First-principles data

2H-ScCuO2 in P63/mmc, (11-20) surface, 8.0 Å film
functional: DFT (PBE)
electron affinity: 2.05 eV

trigonal Ga2AlP2As in P3m1, no. 156, (11-20) surface, 5.9 Å film
functional: DFT (PBEsol)
electron affinity: 5.10 eV

rhombohedral InGaNSb in R3m, no. 160, (11-20) surface, 3.9 Å film
functional: DFT (PBEsol)
electron affinity: 3.66 eV

cadmium selenide (CdSe), (10-10)-oriented slab, about 15 Å thick, with Te for the outermost Se
functional: DFT (PBE)
electron affinity: 4.42 eV

trigonal ordered InSe0.5S0.5 in P3m1, no. 156, nanosheet, 4 layers
functional: PBE+D3(BJ)
remark: doubtful
electron affinity: 5.17 eV

trigonal ordered In0.5Ga0.5N in P3m1, no. 156, (11-20) surface, 6.7 Å film
functional: DFT (PBEsol)
electron affinity: 4.62 eV

marcasite-type osmium diphosphide, (010) surface, 14.7 Å film
functional: DFT (PBEsol)
electron affinity: 4.97 eV

cubic aluminum nitride (AlN) in F-43m, no. 216, (110) surface, 4.6 Å film
functional: DFT (PBE)
electron affinity: 3.44 eV
expt.: AlN (wurtzite, P63mc): electron affinity 1.9 eV (298 K)